Calculated properties

Task: estimate the MACE-MPA-0+D3(BJ) (machine-learned potential) result for Cd2Zn3S3Se2 (space group R3m).
Answer: elastic constant C44 8.53 GPa

Task: estimate the DFT-PBEsol result for NaCl-type CdTe (fixed HgTe cell).
Answer: elastic constant C44 15.05 GPa, Poisson's ratio (Hill average) 0.333, longitudinal speed of sound in a polycrystal 3.386 km/s, transverse speed of sound in a polycrystal 1.694 km/s and elastic Debye temperature 188.2 K
Experimentally, unstrained CdTe (F-43m) has a Poisson's ratio of 0.4 and a Debye temperature of 158 K. Experimentally, unstrained CdTe (zincblende, F-43m) has a longitudinal speed of sound of 3.4 km/s (300 K) and a transverse speed of sound of 1.7 km/s (300 K).